First-principles data

Cs3BP2 [C2/c]
functional: GGA-PBE
net spin moment: 0.00 μ_B/atom

Cl6CrCs2Ni [C2/m, No. 12]
functional: r2SCAN+U
remark: the magnetic order is undecided
net spin moment: 0.20 μ_B/atom

CoMn3Sc2 [C2/m, No. 12]
functional: r2SCAN meta-GGA
net spin moment: 0.39 μ_B/atom

AsBaNi2P [P4/nmm, No. 129]
functional: r2SCAN meta-GGA
net spin moment: 0.00 μ_B/atom

F6MnTl2 [P4/nmm, No. 129]
functional: r2SCAN+U
net spin moment: 0.00 μ_B/atom

K2GeBr6 [Fm-3m]
functional: HSE06+D3
net spin moment: 0.00 μ_B/atom

CoIrOs [P-3m1, No. 164]
functional: GGA-PBEsol
net spin moment: 0.01 μ_B/atom

cubic perovskite KO3Ta
functional: r2SCAN+rVV10
net spin moment: 0.00 μ_B/atom